Computed values

With DFT-r2SCAN, we obtain for Cdᵢ in Si (elemental silicon) (total spin moment of 0 μB in the +2 charge state and 1 μB in the +1 charge state) (remark: one charge is never the lowest (negative U)) a ΔQ (+2/+1) of 0.28 amu^½ Å and a maximum ionic displacement between the +2 and +1 charge states of 0.01 Å.

Calculations on CH₃C(O)CHCCH₂/IrAl(110) with mixed Al/Ir termination with detailed balance with unit sticking on r²SCAN+rVV10//rev-vdW-DF2 (remark: the same calculation in rev-vdW-DF2 missed its lab check on binding energies) yield a log10 of the rate constant for desorption in s⁻¹ at 200 °C of -11.7, a log10 of the rate constant for desorption in s⁻¹ at 300 °C of -6.3 and a log10 of the rate constant for desorption in s⁻¹ at 400 °C of -2.5.

With rev-vdW-DF2, we obtain for N in place of one Al atom 1.1 Å below the Al-terminated Al3Ti(110) surface (N relaxes off the site) (remark: this method missed its lab check on pure metals; metastable, as a structure with a displaced host atom lies lower) a ΔE_sub (N from NH₃(g) − 3/2 H₂(g), Al to Al(s)) of 1.17 eV and a seg. energy (ref. like site at depth 4.0 Å, negative favors this site) of 0.14 eV.

With PBE0-D3(BJ)//ωB97X-D3(BJ), we obtain for gaseous SiH3(OAc) (name: (acetato)silane) (remark: not checked against measurements; the ion is at best metastable) an adiabatic electron affinity of -0.45 eV and a negative-ion vertical detachment energy of 1.47 eV.

With r²SCAN+rVV10, we obtain for a 3-atom Ag cluster on a free monolayer of MoS2, with one top S in 16 missing (lowest form found, unreacted with the surface) (remark: this method missed its lab check) a formation energy per atom relative to the bulk metal of 0.98 eV and an energy released per atom on forming the adsorbed cluster from free gas-phase atoms (positive if exothermic) of 2.19 eV.

With DFT-HSE06, we obtain for H_i in a-In-Ga-Zn-O (In:Ga:Zn = 1:1:2) (remark: a learned potential made the glass; not checked against measurements; leaves out levels buried in the valence band; some of its traps are shallow in r2SCAN, and may ionise in a larger cell) a standard deviation over sites of the filled Kohn-Sham defect level (charge -1, as a hydroxyl beside two trapped electrons) of 0.41 eV.

With r²SCAN+rVV10, we obtain for hexagonal GdAlO₃ with 4H stacking (space group P31c, zero stress) (remark: not checked against measurements; the 4H hexagonal cell's phonons weren't tested) a smallest lattice constant of 5.281 Å, an intermediate unit-cell length of 5.281 Å, a length of the longest unit-cell vector of 8.864 Å, a volume per f.u. of 53.53 Å^3 and a maximum displacement d_max from ideal sites of 0.53 Å.

With DFT-r2SCAN, we obtain for an O atom (bonded to 3 Ga; 2.17 Å from the defect) at an O vacancy (charge +2; the missing O was bonded to 1 In, 1 Ga and 1 Zn; nearest metals Ga at 2.0 Å, Zn at 2.1 Å, In at 2.3 Å, Ga at 2.6 Å and Ga at 3.3 Å) in InGaZnO₄ (amorphous, low density, 5.53 g/cm³) (remark: not checked against measurements; a learned potential made the glass; includes a lasting rearrangement of the glass; without the cell's charged background, about 0.2 eV higher per unit of positive charge; with the core hole its sign may differ) an initial-state O 1s core-level binding energy shift relative to the O average in the defect-free film of 1.06 eV and an initial-state ΔBE(O 1s) vs. the same atom without the defect of 0.20 eV.

Calculations on tetragonal (P42/nmc) Hf₀.₅Zr₀.₅O₂ doped with Ge on 6.25% of the cation sites, plus uncompensated vacancies on 3.12% of the O sites (zero external stress, random alloy modelled by one Hf₁₅Zr₁₅Ge₂O₆₂ SQS) with r²SCAN+rVV10 (remark: not checked against measurements) yield a theoretical band gap Eg (counting any defect levels) of 3.2 eV.

Calculations on the etch step (*Ge)(*GeH)(*Si)Si(OH) + H2O(g) + H2O(g) → (*Ge)(*GeH)Si(OH)2 + *SiH + H2O(g) (H2O breaking the Si-Si back bond, with a second H2O as the proton's relay) on Si0.5Ge0.5(100)-(2×1), with one H on each dimer atom (at the Si that starts bonded to O at 1.66, Si at 2.36, Ge at 2.41 and Ge at 2.47 Å, whose 2.36 Å bond breaks, 1.22 nm² cell) with transition-state theory on HSE06-D3(BJ)//r²SCAN+rVV10 with a ωB97M-V cluster correction (remark: r2SCAN+rVV10 missed its lab check on barriers; one random arrangement of the alloy) yield a log10(k/s⁻¹) for barrier crossing from the adsorbed state at 25 °C of -15.3, a log10(k/s⁻¹) for barrier crossing from the adsorbed state at 250 °C of -4.2 and a log10(k/s⁻¹) for barrier crossing from the adsorbed state at 600 °C of 1.7.

With PBEsol on rescaled r²SCAN geometries, we obtain for a freestanding 0.64-nm-thick (100)-oriented thin film of TiN (titanium(III) nitride) (#225) (slab of 3 atomic layers, ordered N adlayer (5.6 atoms/nm²) on the top surface) (remark: not checked against measurements) an E_ads per N atom (vs. ½ N₂, negative = exothermic, ZPE excluded) of 1.15 eV.

Calculations on the reaction Co(EtCp)* → Co* + (EtCp)* on Si-terminated CoSi2(111) with rev-vdW-DF2 (remark: this method missed its lab check; no saddle was found on the path) yield an Ea along the proposed path (from the adsorbed reactant) of 1.52 eV.

Calculations on the reaction Zn(OCH3)* + CH3OH(g) → Zn(OCH3)2* + H* (on O) at a top Zn atom (originally bonded to 3 O) on ZnO(101̄0) (wurtzite, P6_3mc, bare surface) (in-plane supercell area: 1.34 nm2) with r²SCAN+rVV10 (remark: not checked against measurements; a state may be metastable) yield a reaction energy ΔE for taking up the ligand of -1.50 eV.

Calculations on single Cu atom on freestanding h-BN monolayer with a 21.8° tilt grain boundary of pentagon-heptagon (5-7) pairs containing B-B bonds (TS for passing through the sheet) with r²SCAN+rVV10 yield a deformation energy of the sheet of 5.78 eV.

With DFT-r2SCAN, we obtain for cubic (zinc blende) Al₀.₇₅Sc₀.₂₅N with 6.25 cation% substitutional Zn and compensating N vacancies (2.08% of N sites) (zero external stress, random alloy modelled by one Al₃₃Sc₁₂Zn₃N₄₇ SQS) (remark: not checked against measurements) an energy difference from the wurtzite phase, E − E_wurtzite of 97.9 meV per formula unit.

Calculations on the gas-phase reaction Sn(OEt)4 → Sn(OEt)3 + OEt with ωB97M-V//PBE0-D3(BJ) (remark: not checked against measurements) yield a bond dissociation enthalpy, ΔH_298 of 312.7 kJ mol⁻¹, a Gibbs free energy of reaction at 298 K and 1 bar of 248 kJ mol⁻¹, a Gibbs free energy of reaction at 500 K and 1 bar of 201 kJ mol⁻¹ and a Gibbs free energy of reaction at 700 K and 1 bar of 154 kJ mol⁻¹.